crystal  space group  system  functional  result
AgCuSF₆  P1  -  r²SCAN+rVV10  crystallographic density Dx 4.24 g/cm3; energy relative to competing phases 99 meV atom⁻¹; cohesive energy Ec 3.30 eV/atom
TiMoCo₂Ge₂  P-4m2  -  r²SCAN+rVV10  crystallographic density Dx 7.83 g/cm3; cohesive energy Ec 5.27 eV/atom
Bi2CuAlS5  Pnma  -  r²SCAN+rVV10  net spin moment 0.00 μB per atom
Nb₂Ge  Pnma  spin-paired calculation  r2SCAN meta-GGA  average volume per atom 17.1 Å³ per atom